DFT results

Crystal & System & Theory & Result \\
\hline
the reaction Mo(HF)NF2* → MoNF2* + HF* on Mo/N-terminated β-Mo2N(001) & - & rev-vdW-DF2 & molybdenum-fluorine distance in the activated complex (bond being broken) 3.55 Å; ν$_{imag}$ of the transition state (magnitude, slab frozen) 36 cm-1; q$_{ads}$(TS), net Bader charge -1.10 e; ZPVE correction to the forward barrier height 0.05 eV \\
the reaction MoF6* + H* → MoF5* + HF* on Mo(110) precovered with 10.7 H per nm² & 1.12 nm² cell & rev-vdW-DF2 & molybdenum-fluorine distance in the activated complex (bond being broken) 2.17 Å; F–H distance in the transition state, forming bond 1.22 Å; ν$_{imag}$ of the transition state (magnitude, slab frozen) 1098 cm-1; q$_{ads}$(TS), net Bader charge -1.62 e; ZPVE correction to the forward barrier height -0.06 eV \\